DFT results

Q: What does PBEsol+DMFT give for Heusler MnCo2Si ((001) biaxial strain, ε = -1%)?
A: The highest long-lived on-site d-electron moment in the paramagnetic (PM) phase is 3.271 μB and the largest instantaneous d-shell magnetic moment is 3.476 μB.

Task: estimate the PBEsol+DMFT result for rhombohedral Zr2PdAl3 (space group R-3m).
Answer: highest long-lived on-site d-electron moment in the paramagnetic (PM) phase 0.000 μB, largest instantaneous d-shell magnetic moment 0.764 μB and quasiparticle mass enhancement 1.002

Q: What does PBEsol+DMFT give for tetragonal Ir3Co2 (space group I4/mmm)?
A: The highest long-lived on-site d-electron moment in the paramagnetic (PM) phase is 0.495 μB, the largest instantaneous d-shell magnetic moment is 1.560 μB and the quasiparticle mass enhancement is 1.531.

Task: estimate the PBEsol+DMFT result for orthorhombic TaVSn (space group Imma).
Answer: highest long-lived on-site d-electron moment in the paramagnetic (PM) phase 0.285 μB, largest instantaneous d-shell magnetic moment 1.897 μB and quasiparticle mass enhancement 1.189